DFT results

Crystal & Symmetry & Functional & Result \\
\hline
Ca$_{2}$ZnTe$_{2}$S & Immm & DFT-LDA & mean electron mass 0.71 m_e \\
MgAs$_{2}$ & P2$_{1}$/m & TASK & density of states within about 0.2 eV of the Fermi level 0.056 states/eV per atom \\